Simulation summary

Li2BaSnTe4 [I-42m]; HSE06; calculated band gap: 1.22 eV
(311) La2CdO4 surface [Fd-3m]; r2SCAN; surface energy: 0.66 J/m2
SrNi2As2 [I4/mmm]; r2SCAN, with independent particles; film's extinction coefficient k at 193 nm: 1.27; film's refractive index n at 193 nm: 1.80
Y4InN3 [P63/mmc]; r2SCAN; phonon-limited resistivity at 300 K along the best direction in r2SCAN, with any correction for spin-orbit coupling: 19.74 μΩ cm
BaCu2SnS4 [P3121]; r2SCAN; energy of formation: -0.97 eV/atom
La4SnSe3 [I4/mmm]; the bands' velocities (r2SCAN, with PBEsol's spin-orbit correction); plasma energy in r2SCAN, with any correction for spin-orbit coupling: 3.57 eV
C6O3N6 [P212121]; r2SCAN+rVV10; volume: 14.1 Å³/atom
Hf6CoSb2 [P-62m]; r2SCAN; volume: 20.3 Å³/atom
HfAl [P4/mmm]; r2SCAN; volume: 18.6 Å³/atom
BaNiS2 [P4/nmm]; r2SCAN+rVV10, with independent particles; film's extinction coefficient k at 365 nm: 0.72; film's refractive index n at 365 nm: 2.49
YHf3N4 [P63/mmc]; r2SCAN; root-mean-square Fermi velocity: 6.84 10⁵ m/s; plasma frequency along a: 4.67 eV; plasma frequency along b: 4.67 eV; plasma frequency along c: 6.37 eV
AgGa3As2Se2 [C2], temperature: 300, mass of: Ag, mass: 300.0; Boltzmann equation in r2SCAN, with Ag's mass set to 300; mean lattice thermal conductivity at 300 K by the Boltzmann equation in r2SCAN, with one element's mass changed: 3.30 W/(m K); lattice thermal conductivity in its best direction at 300 K by the Boltzmann equation in r2SCAN, with one element's mass changed: 3.71 W/(m K); lattice thermal conductivity in its worst direction at 300 K by the Boltzmann equation in r2SCAN, with one element's mass changed: 2.95 W/(m K); ratio of the best direction's lattice thermal conductivity to the worst's at 300 K by the Boltzmann equation in r2SCAN, with one element's mass changed: 1.26; mean lattice thermal conductivity with one isotope of each element at 300 K by the Boltzmann equation in r2SCAN, with one element's mass changed: 3.33 W/(m K); mean width of the phonons, as a share of their frequency, at 300 K by the Boltzmann equation in r2SCAN, with one element's mass changed: 1.60 %